First-principles data

1. ZnAu2Al (space group P4/mmm), on the lattice of MgAu2Al: hybrid DFT (HSE06) computed E_gap 0.00 eV